Simulation summary

(01-12) face of α-AlF3 after addition of one AlF3 formula unit, reaction Al* + 3 F* + PMe3(g) → AlF3(PMe3)(g) at the added Al atom (originally bonded to 5 F), cell area 1.92 nm² by r2SCAN+rVV10 (remark: not checked against measurements) -> energy change of the overall reaction per etched atom 1.83 eV
HfO2(-111) (monoclinic, fluorinated surface, 18.3 F/nm²), reaction Hf* + 4 F* + NH3(g) → Hf vacancy + HfF4(NH3)(g) at a top Hf atom (originally bonded to already come out onto the surface, 6.3 Å from its site, and has 6 F), rebuilt surface, 1.31 nm² simulation cell by rev-vdW-DF2//r2SCAN+rVV10 (remark: not checked against measurements; the surface has many rebuilt forms, and lower ones may exist; the surface is metastable, as it has a lower form) -> energy change of the overall reaction per etched atom 1.26 eV
amorphous Al2O3 with 7.2 F/nm², reaction Al* + 3 F* + 3 HI(g) → Al vacancy + AlI3(g) + 3 HF(g) at a top Al atom (originally bonded to 2 O and 2 F), cell area 1.11 nm² by rev-vdW-DF2//r2SCAN+rVV10 (remark: r2SCAN+rVV10 missed its lab check on which materials etch; one patch of a glass that a learned potential made; the surface is metastable, as it has a lower form) -> energy change of the overall reaction per etched atom 3.77 eV